formula & space group & functional & result \\
\hline
monoclinic Al2GeO5 & Cc & DFT-HSE06 & calculated minimum direct energy gap 6.13 eV; calculated Eg^SOC 6.13 eV; density 4.78 g/cm3; E_hull (compound itself excluded from the hull) 37 meV atom⁻¹ \\
monoclinic BaSi3O7 & P21 & DFT-r2SCAN & self-trapping energy for holes 1.16 eV; hole polaron level above the VBM 2.70 eV \\
tetragonal Hf24ThSi7O64 & P-42m & DFT-HSE06 & calculated bandgap energy 6.16 eV \\
triclinic NbGd16Si7O40 & P1 & DFT-r2SCAN & density 6.82 g/cm3; E_hull (compound itself excluded from the hull) 26 meV atom⁻¹; atomization energy per atom 6.92 eV per atom \\
orthorhombic RhNdO3 & Pnma & r2SCAN+rVV10 & V/N 11.9 Å3/atom \\
KSc3Hf2N6 & P-3m1 & DFT-r2SCAN & density 6.76 g/cm3; E_hull (compound itself excluded from the hull) -1 meV atom⁻¹; atomization energy per atom 6.43 eV per atom \\
trigonal Ta2In2Ba2O9 & P-3m1 & DFT-r2SCAN & ΔHf -2.76 eV per atom \\
trigonal Cd8MgTeS8 & P-31m & DFT-r2SCAN & modulus of rigidity (G) 37 GPa; elastic modulus 96 GPa \\